At the r2SCAN level, RuTe2 [Pa-3] shows a ΔH_f of -0.39 eV/atom. In experiments on it, the formation enthalpy is -179 kJ/mol (pyrite type, 298 K). According to r2SCAN+U, SrCu(SeO3)2 [No. 15] has a ρ of 4.39 g/cm³ and an E_compound − E_competing phases of -7 meV atom⁻¹. At the r2SCAN+U level, Ca2Ni(OH)6 [No. 14] shows a ρ of 3.13 g/cm³ and an E_compound − E_competing phases of 3 meV atom⁻¹. According to DD-RSH-CAM with spin-orbit coupling, bismuth tungstate [No. 12] has a calculated bandgap of 3.58 eV. At the r2SCAN+rVV10 level, the (310) facet of LaAl [No. 63] shows a work function Φ of 3.34 eV. At the r2SCAN+rVV10 level, CuInSiSe4 [No. 82] shows a ρ of 5.03 g/cm³, an E_compound − E_competing phases of -2 meV atom⁻¹ and an atomisation energy per atom of 3.73 eV/atom. At the GW (G0W0 from HSE06) level, AgAuF4 [I4/mcm] (start: HSE06) shows a calculated bandgap of 5.49 eV. At the r2SCAN level, wurtzite-derived Mg2PN3 shows a highest principal lattice thermal conductivity (LTC) at 300 K from an r2SCAN phonon BTE calculation of 31.98 W/mK.